Computed values

crystal & case & method & remark & solution energy (against bulk Re) [eV] \\
\hline
an extra Re atom in amorphous Ta36Si14N50 & relaxed from the largest voids, mean over sites & PBEsol on r²SCAN geometries & not checked against measurements; a learned potential made the glass; the glass settled further at some sites; an estimate, as the glass settled further at some sites & 0.87 \\